DFT results

VWSe2Te2 [P3m1] / rVV10 / DOS within ~0.2 eV of EF: 0.212 states/eV per atom / spin polarisation of the electronic states near the Fermi level: -63.99 % / VRH shear modulus G: 24.20 GPa / VRH Young's modulus: 60.98 GPa / C11: 126.7 GPa / C12: 33.56 GPa